Simulation summary

r2SCAN meta-GGA run on NiPdSi4Ti2 (space group Pm, #6) finished: average distance from the Ti site to its 12 nearest neighbors = 2.792 Å
r2SCAN meta-GGA run on Ti2Pd3Au4 (space group C2/m) finished: average distance from the Ti site to its 12 nearest neighbors = 2.820 Å
DFT (PBEsol) run on Al6TiW (space group C2/m, #12) finished: average distance from the Ti site to its 12 nearest neighbors = 2.778 Å